Crystal; System; Theory; Remark; Result
CO* on Si-terminated PtSi(011) (setting with b < a < c); -; rev-vdW-DF2; -; "ΔZPVE on adsorption 0.06 eV; adsorbate net charge from Bader charge analysis -0.48 e; adsorption-induced work function change at a coverage of one adsorbate per 1.58 nm² -0.10 eV; highest harmonic vibrational frequency of the adsorbate 1973 1/cm"
CH2CHCCH adsorbed on Si-terminated IrSi(011) (axes b < a < c); -; rev-vdW-DF2; -; "ΔZPVE on adsorption 0.07 eV; adsorbate net charge from Bader charge analysis -1.45 e; adsorption-induced work function change at a coverage of one adsorbate per 1.57 nm² -0.33 eV; highest harmonic vibrational frequency of the adsorbate 3017 1/cm"
Ru(dmbd)(CO)3 adsorbed on Ru/Si-terminated CsCl-type RuSi(110); dmbd: 2,3-dimethylbutadiene; rev-vdW-DF2; -; "ΔZPVE on adsorption -0.03 eV; adsorbate net charge from Bader charge analysis 0.05 e; adsorption-induced work function change at a coverage of one adsorbate per 1.7 nm² -0.39 eV; highest harmonic vibrational frequency of the adsorbate 3094 1/cm"
cyclo[CH(SiH3)CHCHCHCH] adsorbed on Si-terminated C49-TiSi2(021) (axes a < c < b); -; rev-vdW-DF2; -; "ΔZPVE on adsorption -0.02 eV; adsorbate net charge from Bader charge analysis -2.59 e; adsorption-induced work function change at a coverage of one adsorbate per 1.36 nm² -0.56 eV; highest harmonic vibrational frequency of the adsorbate 2951 1/cm"
MoCp(CO)2(NO) adsorbed on Mo(111); -; rev-vdW-DF2; -; "ΔZPVE on adsorption -0.14 eV; adsorbate net charge from Bader charge analysis -2.83 e; adsorption-induced work function change at a coverage of one adsorbate per 1.55 nm² 0.02 eV; highest harmonic vibrational frequency of the adsorbate 3175 1/cm"
Al(C2H5)2(acetylacetonato) adsorbate on Al/Ir-terminated IrAl(110); acac: acetylacetonate; rev-vdW-DF2; a bond is so stretched that an adsorbate may be little more than its pieces; "ΔZPVE on adsorption 0.03 eV; adsorbate net charge from Bader charge analysis -0.84 e; adsorption-induced work function change at a coverage of one adsorbate per 1.79 nm² -0.64 eV; highest harmonic vibrational frequency of the adsorbate 3028 1/cm"
Al(C2H5)2Cl on the Al/Ni-terminated (110) surface of NiAl; -; rev-vdW-DF2; -; "ΔZPVE on adsorption -0.01 eV; adsorbate net charge from Bader charge analysis -0.17 e; adsorption-induced work function change at a coverage of one adsorbate per 0.94 nm² 0.02 eV; highest harmonic vibrational frequency of the adsorbate 2991 1/cm"
adsorbed WCl5 on Si-terminated tetragonal WSi2(112); -; rev-vdW-DF2; -; "ΔZPVE on adsorption 0.02 eV; adsorbate net charge from Bader charge analysis -1.67 e; adsorption-induced work function change at a coverage of one adsorbate per 1.24 nm² 0.81 eV; highest harmonic vibrational frequency of the adsorbate 319 1/cm"
W(110) with adsorbed N2H4; -; rev-vdW-DF2; -; "ΔZPVE on adsorption 0.08 eV; adsorbate net charge from Bader charge analysis 0.05 e; adsorption-induced work function change at a coverage of one adsorbate per 1.14 nm² -1.16 eV; highest harmonic vibrational frequency of the adsorbate 3334 1/cm"
CH3C(CH2)CH3(ads) on the mixed Mo–Si termination of tetragonal MoSi2(110); -; rev-vdW-DF2; -; "ΔZPVE on adsorption -0.01 eV; adsorbate net charge from Bader charge analysis -1.23 e; adsorption-induced work function change at a coverage of one adsorbate per 1.25 nm² -0.45 eV; highest harmonic vibrational frequency of the adsorbate 2993 1/cm"
Ir(111) with adsorbed PF3; -; rev-vdW-DF2; -; "ΔZPVE on adsorption 0.06 eV; adsorbate net charge from Bader charge analysis 0.15 e; adsorption-induced work function change at a coverage of one adsorbate per 1.03 nm² -0.09 eV; highest harmonic vibrational frequency of the adsorbate 846 1/cm"
TiI3 adsorbed on Al-terminated Al3Ti(110); -; rev-vdW-DF2; -; "ΔZPVE on adsorption 0.01 eV; adsorbate net charge from Bader charge analysis -0.75 e; adsorption-induced work function change at a coverage of one adsorbate per 1.4 nm² 0.19 eV; highest harmonic vibrational frequency of the adsorbate 221 1/cm"
SiH4 on Si-terminated CoSi2(111); -; rev-vdW-DF2; an adsorbed state has a lower form, perhaps behind a barrier; "ΔZPVE on adsorption 0.03 eV; adsorbate net charge from Bader charge analysis -0.02 e; adsorption-induced work function change at a coverage of one adsorbate per 1.12 nm² -0.04 eV; highest harmonic vibrational frequency of the adsorbate 2170 1/cm"
Br adatom on Si-terminated HfSi(210) (lattice parameters b < c < a); -; rev-vdW-DF2; -; "ΔZPVE on adsorption 0.02 eV; adsorbate net charge from Bader charge analysis -0.58 e; adsorption-induced work function change at a coverage of one adsorbate per 1.07 nm² 0.51 eV; highest harmonic vibrational frequency of the adsorbate 183 1/cm"
cyclic CH2CH2CH2CHCH adsorbed on the Si-terminated TiSi(210) surface (lattice parameters b < c < a); -; rev-vdW-DF2; -; "ΔZPVE on adsorption 0.01 eV; adsorbate net charge from Bader charge analysis -0.09 e; adsorption-induced work function change at a coverage of one adsorbate per 0.97 nm² -0.64 eV; highest harmonic vibrational frequency of the adsorbate 3099 1/cm"
c-[CH(SiI3)CHCHCHCH] adsorbed on MnP-structured RhSi(011) with Si termination (axis order b < a < c); -; rev-vdW-DF2; -; "ΔZPVE on adsorption 0.01 eV; adsorbate net charge from Bader charge analysis -1.16 e; adsorption-induced work function change at a coverage of one adsorbate per 1.58 nm² -0.18 eV; highest harmonic vibrational frequency of the adsorbate 3105 1/cm"